| Formula | Symmetry | Case | Method | Result |
|---|---|---|---|---|
| SSe₅Sn₂Ti | P3m1, #156 | - | PET-OMat-S+D3(BJ) (machine-learned potential) | lowest zone-center optical phonon frequency (negative if imaginary) 21.08 cm-1 |
| ordered GaP₀.₅Sb₀.₅ | R3m, #160 | cell parameters taken from In₂PSb | MACE-MPA-0 (machine-learned potential) | lowest zone-center optical phonon frequency (negative if imaginary) 64.89 cm-1 |
| BaO₃Si | Amm2, #38 | biaxial ε∥ = -2%, (001) plane | DFT (PBEsol) | maximum distance from O to its first-shell neighbors 1.742 Å; lattice strain perpendicular to the (001) planes 1.427 % |
| GeSeSnTe | Pmm2, #25 | - | DFT (PBEsol) | lattice constant a 4.153 Å; lattice constant b 5.910 Å; c-axis lattice parameter 4.454 Å; ρ 6.043 g cm⁻³; mean NN distance 2.819 Å; shortest Te–X distance (X in the first shell) 2.984 Å |
| ReS₄V | - | 2D sheet, strained -1% along both in-plane axes | r2SCAN meta-GGA | mean NN distance 2.338 Å; geometric thickness (center to center of the outermost atoms) 3.057 Å; shortest V–X distance (X in the first shell) 2.330 Å; maximum distance from V to its first-shell neighbors 2.339 Å |
| ordered In₀.₅Ga₀.₅Te | R3m, #160 | - | PBE+D3(BJ) | V/N 32 A^3/atom |
| ordered W₀.₅Mo₀.₅S₂ | Pm, #6 | - | optB88-vdW | V/N 18 A^3/atom |
| O₃Sn₂ | P2₁/c, #14 | - | LAK | V/N 14 A^3/atom |